Calculated properties

Crystal	Space group	System	Functional	Remark	Result
monoclinic In2Ga2AlP5	#8	-	PBE0@PBE	-	theoretical largest energy gap near the Fermi level 2.422 eV; theoretical energy of the lowest unoccupied state relative to the highest occupied state 2.422 eV
hexagonal NbSSe	#186	ultrathin sheet, N = 4 layers	DFT (PBE)	-	D(E) averaged from about 0.2 eV below to about 0.2 eV above EF 0.870 states/eV per atom
SnGe2	P3m1	As substituting for Ge (next to 3 Ge and 1 Sn), 1 in 16	PBE+D3(BJ)	-	D(E) averaged from about 0.4 eV below to about 0.4 eV above EF 0.138 states/eV per atom
rhombohedral ScAlCTe	#160	point defect H_i^{×}, relative to the pure elements, supercell of 28 atoms	TPSS	doubtful: it includes the strain energy of another functional's geometry	formation energy E_f -0.12 eV
W2Mo2Se7Te	Pm	neutral Se vacancy (site 7 of 7), 24-atom cell, from the pure elements	PET-OMat-S (machine-learned potential)	doubtful: it includes the strain energy of another functional's geometry	formation energy E_f 2.78 eV
MoAl5	P6322	neutral Al vacancy (site 2 of 3), 48-atom cell, Mo-rich	DFT (PBEsol)	doubtful	formation energy E_f 1.71 eV
rhombohedral cadmium tin diarsenide (CdSnAs2)	#166	(11-20)-oriented surface, slab thickness = 6.0 Å	DFT (LDA)	-	E_surf 0.87 J/m2
monoclinic YGaInN3	#8	-	MACE-MPA-0+D3(BJ) (machine-learned potential)	-	cell volume per atom 14.8 Å³/atom